1. cubic Sr3GeO (Pm-3m), on the lattice of Ca3GeO: HSE06 lowest optical phonon frequency at Γ (imaginary shown as negative) 68.65 cm^-1
2. rhombohedral Rh2PtCoAl4 (R-3m): HSE06 lowest optical phonon frequency at Γ (imaginary shown as negative) 125.9 cm^-1
3. orthorhombic ordered ZnS0.4Se0.6 (Imm2): PET-MAD-S 1.6 (machine-learned potential) lowest optical phonon frequency at Γ (imaginary shown as negative) 56.88 cm^-1
4. SbTeSe (C2/m): PET-OMAD-S (machine-learned potential) lowest optical phonon frequency at Γ (imaginary shown as negative) 45.52 cm^-1
5. tetragonal LaPt2Al2 (I4/mmm): MACE-MPA-0 (machine-learned potential) lowest optical phonon frequency at Γ (imaginary shown as negative) 67.51 cm^-1
6. trigonal Pb2CdS2Se (P-3m1), at 3 GPa: r²SCAN lowest optical phonon frequency at Γ (imaginary shown as negative) 52.88 cm^-1, lattice thermal conductivity (κxx + κyy + κzz)/3 at room temperature 1.329 W/mK, κL perpendicular to c at room temperature 1.251 W/mK, κL along the c axis at room temperature 1.485 W/mK, mean phonon thermal conductivity κph at room temperature, excluding phonon-isotope scattering 1.331 W/mK
7. CaClI (C2/m), at 1 GPa: r2SCAN+D3(BJ) lowest optical phonon frequency at Γ (imaginary shown as negative) 42.73 cm^-1
8. orthorhombic LaCoSi2 (Cmcm): r²SCAN lowest optical phonon frequency at Γ (imaginary shown as negative) 107.5 cm^-1
9. rhombohedral TlCu2InCl6 (R-3), at 1 GPa: r²SCAN lowest optical phonon frequency at Γ (imaginary shown as negative) 34.71 cm^-1
10. trigonal Ga2Al2N3As (P3m1), at 20 GPa: PBEsol lowest optical phonon frequency at Γ (imaginary shown as negative) -52.80 cm^-1
11. HfW2AlN4 (P3m1): PET-OMat-S (machine-learned potential) lowest optical phonon frequency at Γ (imaginary shown as negative) -42.15 cm^-1
12. B2 NiAl, +2% uniaxial strain along [110], other dimensions held: PET-MAD-S 1.6 (machine-learned potential) lowest optical phonon frequency at Γ (imaginary shown as negative) 279.1 cm^-1
13. monoclinic ordered Ca2AuSb0.5P0.5 (P2/m): PBEsol lowest optical phonon frequency at Γ (imaginary shown as negative) 35.01 cm^-1
14. Zr2Co (I4/mcm): HSE06 lowest optical phonon frequency at Γ (imaginary shown as negative) 94.07 cm^-1
15. cubic V2Pd (Fd-3m): PBEsol lowest optical phonon frequency at Γ (imaginary shown as negative) 126.9 cm^-1
16. cubic ScAuCo4 (F-43m): PBEsol lowest optical phonon frequency at Γ (imaginary shown as negative) 115.1 cm^-1